Calculated properties

* Pd2PtTeS4Se (space group P1): r2SCAN+rVV10 (remark: doubtful: it includes the strain energy of another functional's geometry) E_mix (ref. Pt3TeS4Se and Pd3TeS4Se, both R3) 4.005 meV/atom